Computed values

r²SCAN+D3(BJ) run on SrRh₂SiAs in I4mm finished: E_form = -0.97 eV atom⁻¹
GGA-PBEsol run on LiTaO₃ in Cmcm, Sn on the Ta site, substitution level 1/6 finished: lattice parameter a = 6.566 Å, length of lattice vector b = 7.540 Å, unit-cell edge length c = 5.686 Å, mean dopant-site bond length (CN = 5) = 2.035 Å, volumetric strain based on volume per atom = 0.721 %